At the r2SCAN+rVV10 shifted to the HSE06 gap level, Fe4Te3S (P4mm) shows a refractive index extrapolated to infinite wavelength of 3.38, an ε∞ of 11.4, a n at 589 nm of 4.64, an optical birefringence (λ → ∞) of 0.774, an optical birefringence at 589 nm of 2.288 and an optical absorption edge at 1 μm⁻¹ (direct transitions only) of 1.04 eV.
According to r2SCAN+rVV10 shifted to the HSE06 gap, KDySiSe4 (P21) has a refractive index extrapolated to infinite wavelength of 2.32, an ε∞ of 5.40, a n at 589 nm of 2.45, an optical birefringence (λ → ∞) of 0.115, an optical birefringence at 589 nm of 0.147 and an Abbe number (νd) of 14.
According to r2SCAN+rVV10 shifted to the HSE06 gap, RbNpS2 (P63/mmc) has a refractive index extrapolated to infinite wavelength of 2.45, an ε∞ of 5.98, an optical birefringence (λ → ∞) of 0.601, an optical birefringence at 589 nm of 0.302, an optical absorption edge at 1 μm⁻¹ (direct transitions only) of 1.40 eV and a calculated absorption onset relative to the band gap of 0.03 eV.
At the r2SCAN+rVV10 shifted to the HSE06 gap level, Ga3Cl7 (Pna21) shows a refractive index extrapolated to infinite wavelength of 1.82, an ε∞ of 3.32, a n at 589 nm of 1.86, an optical birefringence (λ → ∞) of 0.005, an optical birefringence at 589 nm of 0.005 and an Abbe number (νd) of 30.
According to r2SCAN shifted to the HSE06 gap with spin–orbit coupling, SrPb2GeTe4 (P2/m) has a refractive index extrapolated to infinite wavelength of 4.59, an ε∞ of 21.0, a n at 589 nm of 4.52, an optical birefringence (λ → ∞) of 0.121, an optical birefringence at 589 nm of 0.468 and an optical absorption edge at 1 μm⁻¹ (direct transitions only) of 0.60 eV.
At the r2SCAN shifted to the HSE06 gap level, Rb2SrThO4 (P2/m) shows a refractive index extrapolated to infinite wavelength of 1.80, an ε∞ of 3.25, a n at 589 nm of 1.83, an optical birefringence (λ → ∞) of 0.068, an optical birefringence at 589 nm of 0.073 and an Abbe number (νd) of 39.
According to r2SCAN+rVV10 shifted to the HSE06 gap, Rb3Dy2TmTe6 (C2/m) has a refractive index extrapolated to infinite wavelength of 2.47, an ε∞ of 6.08, a n at 589 nm of 2.74, an optical birefringence (λ → ∞) of 0.148, an optical birefringence at 589 nm of 0.261 and an optical absorption edge at 1 μm⁻¹ (direct transitions only) of 2.94 eV.
According to r2SCAN+rVV10 shifted to the HSE06 gap, Y2Sc4Se9 (P-3c1) has a refractive index extrapolated to infinite wavelength of 2.71, an ε∞ of 7.36, a n at 589 nm of 3.06, an optical birefringence (λ → ∞) of 0.017, an optical birefringence at 589 nm of 0.066 and an optical absorption edge at 1 μm⁻¹ (direct transitions only) of 2.45 eV.
According to r2SCAN+rVV10 shifted to the HSE06 gap, TlCaTeBr (R3m) has a refractive index extrapolated to infinite wavelength of 2.41, an ε∞ of 5.82, a n at 589 nm of 2.62, an optical birefringence (λ → ∞) of 0.023, an optical birefringence at 589 nm of 0.012 and an Abbe number (νd) of 8.6.
According to r2SCAN+rVV10 shifted to the HSE06 gap, C8H12Br4Se (P-1) has a refractive index extrapolated to infinite wavelength of 2.01, an ε∞ of 4.05, a n at 589 nm of 2.13, an optical birefringence (λ → ∞) of 0.550, an optical birefringence at 589 nm of 0.762 and an optical absorption edge at 1 μm⁻¹ (direct transitions only) of 3.45 eV.
According to r2SCAN+U shifted to the HSE06 gap, ZnAlMoO4 (Cmcm) has a refractive index extrapolated to infinite wavelength of 2.00, an ε∞ of 4.01, a n at 589 nm of 2.05, an optical birefringence (λ → ∞) of 0.075, an optical birefringence at 589 nm of 0.080 and an Abbe number (νd) of 27.
At the r2SCAN shifted to the HSE06 gap with spin–orbit coupling level, K2PbCdCl6 (P4mm) shows a refractive index extrapolated to infinite wavelength of 1.81, an ε∞ of 3.27, a n at 589 nm of 1.88, an optical birefringence (λ → ∞) of 0.036, an optical birefringence at 589 nm of 0.068 and an Abbe number (νd) of 13.
According to r2SCAN+rVV10 shifted to the HSE06 gap, C29H29NO8S2 (P1) has a refractive index extrapolated to infinite wavelength of 1.70, an ε∞ of 2.88, a n at 589 nm of 1.73, an optical birefringence (λ → ∞) of 0.145, an optical birefringence at 589 nm of 0.165 and an Abbe number (νd) of 29.
According to r2SCAN+rVV10 shifted to the HSE06 gap, C7H6Cu2I2N2 (P21/c) has a refractive index extrapolated to infinite wavelength of 2.00, an ε∞ of 4.00, a n at 589 nm of 2.07, an optical birefringence (λ → ∞) of 0.184, an optical birefringence at 589 nm of 0.204 and an Abbe number (νd) of 20.
According to r2SCAN+U shifted to the HSE06 gap, Mn5V(PO4)6 (P1) has a refractive index extrapolated to infinite wavelength of 1.95, an ε∞ of 3.79, a n at 589 nm of 2.17, an optical birefringence (λ → ∞) of 0.074, an optical birefringence at 589 nm of 0.240 and an optical absorption edge at 1 μm⁻¹ (direct transitions only) of 2.32 eV.
At the r2SCAN+U shifted to the HSE06 gap level, KNa2CrO4 (I222) shows a refractive index extrapolated to infinite wavelength of 1.73, an ε∞ of 3.00, a n at 589 nm of 1.77, an optical birefringence (λ → ∞) of 0.032, an optical birefringence at 589 nm of 0.048 and an optical absorption edge at 1 μm⁻¹ (direct transitions only) of 2.61 eV.
At the r2SCAN shifted to the HSE06 gap with spin–orbit coupling level, NaHAt (P-1) shows a refractive index extrapolated to infinite wavelength of 1.86, an ε∞ of 3.45, a n at 589 nm of 1.94, an optical birefringence (λ → ∞) of 0.043, an optical birefringence at 589 nm of 0.052 and an Abbe number (νd) of 14.
According to r2SCAN+rVV10 shifted to the HSE06 gap, C6H8Cl2N2Pd (P2/c) has a refractive index extrapolated to infinite wavelength of 1.81, an ε∞ of 3.27, a n at 589 nm of 1.85, an optical birefringence (λ → ∞) of 0.251, an optical birefringence at 589 nm of 0.274 and an Abbe number (νd) of 29.
According to r2SCAN shifted to the HSE06 gap, RaIr2O6 (P-31m) has a refractive index extrapolated to infinite wavelength of 3.09, an ε∞ of 9.56, a n at 589 nm of 4.58, an optical birefringence (λ → ∞) of 1.218, an optical birefringence at 589 nm of 3.060 and an optical absorption edge at 1 μm⁻¹ (direct transitions only) of 1.80 eV.
At the r2SCAN+U shifted to the HSE06 gap level, Zn2CrWO6 (P21/c) shows a refractive index extrapolated to infinite wavelength of 2.48, an ε∞ of 6.13, a n at 589 nm of 2.64, an optical birefringence (λ → ∞) of 0.156, an optical birefringence at 589 nm of 0.327 and an optical absorption edge at 1 μm⁻¹ (direct transitions only) of 1.57 eV.
At the r2SCAN shifted to the HSE06 gap level, LiZrPtTl (F-43m) shows a refractive index extrapolated to infinite wavelength of 4.16, an ε∞ of 17.3, a n at 589 nm of 6.51, an optical absorption edge at 1 μm⁻¹ (direct transitions only) of 2.08 eV, a calculated absorption onset relative to the band gap of 0.80 eV and an optical absorption edge at 10 μm⁻¹ (direct transitions only) of 2.15 eV.
At the r2SCAN+rVV10 shifted to the HSE06 gap level, TlGaPaCl6 (P-31c) shows a refractive index extrapolated to infinite wavelength of 1.78, an ε∞ of 3.16, a n at 589 nm of 1.81, an optical birefringence (λ → ∞) of 0.054, an optical birefringence at 589 nm of 0.058 and an Abbe number (νd) of 35.
According to r2SCAN shifted to the HSE06 gap, La8GaAl7O24 (Pm-3m) has a refractive index extrapolated to infinite wavelength of 2.04, an ε∞ of 4.18, a n at 589 nm of 2.08, an Abbe number (νd) of 42, an optical absorption edge at 1 μm⁻¹ (direct transitions only) of 5.74 eV and a calculated absorption onset relative to the band gap of 0.90 eV.
According to r2SCAN+rVV10 shifted to the HSE06 gap, NpO2Cl (P21/m) has a refractive index extrapolated to infinite wavelength of 2.18, an ε∞ of 4.75, a n at 589 nm of 2.29, an optical birefringence (λ → ∞) of 0.194, an optical birefringence at 589 nm of 0.230 and an Abbe number (νd) of 13.
According to r2SCAN shifted to the HSE06 gap, Tb(OH)2Cl (P21/m) has a refractive index extrapolated to infinite wavelength of 1.80, an ε∞ of 3.24, a n at 589 nm of 1.82, an optical birefringence (λ → ∞) of 0.055, an optical birefringence at 589 nm of 0.057 and an Abbe number (νd) of 53.
According to r2SCAN shifted to the HSE06 gap, Ba3Gd(BO3)3 (R-3) has a refractive index extrapolated to infinite wavelength of 1.74, an ε∞ of 3.01, a n at 589 nm of 1.75, an optical birefringence (λ → ∞) of 0.010, an optical birefringence at 589 nm of 0.011 and an Abbe number (νd) of 64.
According to r2SCAN+U shifted to the HSE06 gap, Fe3Sb4O6F6 (R3m) has a refractive index extrapolated to infinite wavelength of 1.88, an ε∞ of 3.55, a n at 589 nm of 1.94, an optical birefringence (λ → ∞) of 0.002, an optical birefringence at 589 nm of 0.001 and an optical absorption edge at 1 μm⁻¹ (direct transitions only) of 3.43 eV.
At the r2SCAN+rVV10 shifted to the HSE06 gap level, C16H16I2O14Zn2 (C2) shows a refractive index extrapolated to infinite wavelength of 1.75, an ε∞ of 3.07, a n at 589 nm of 1.80, an optical birefringence (λ → ∞) of 0.140, an optical birefringence at 589 nm of 0.157 and an Abbe number (νd) of 21.
According to r2SCAN+U shifted to the HSE06 gap, RbFeCl3·2H2O (Pcca) has a refractive index extrapolated to infinite wavelength of 1.66, an ε∞ of 2.74, a n at 589 nm of 1.68, an optical birefringence (λ → ∞) of 0.063, an optical birefringence at 589 nm of 0.067 and an Abbe number (νd) of 45.
At the r2SCAN+rVV10 shifted to the HSE06 gap level, Ga2TeSeS (Cc) shows a refractive index extrapolated to infinite wavelength of 2.87, an ε∞ of 8.24, a n at 589 nm of 3.23, an optical birefringence (λ → ∞) of 0.212, an optical birefringence at 589 nm of 0.302 and an optical absorption edge at 1 μm⁻¹ (direct transitions only) of 1.22 eV.
According to r2SCAN+U shifted to the HSE06 gap, YbCrF6 (R-3) has a refractive index extrapolated to infinite wavelength of 1.47, an ε∞ of 2.15, a n at 589 nm of 1.48, an optical birefringence (λ → ∞) of 0.028, an optical birefringence at 589 nm of 0.035 and an Abbe number (νd) of 57.
According to r2SCAN+rVV10 shifted to the HSE06 gap, Mo3Te4Se2 (P3m1) has a refractive index extrapolated to infinite wavelength of 3.81, an ε∞ of 14.6, a n at 589 nm of 4.60, an optical birefringence (λ → ∞) of 0.858, an optical birefringence at 589 nm of 1.109 and an optical absorption edge at 1 μm⁻¹ (direct transitions only) of 1.38 eV.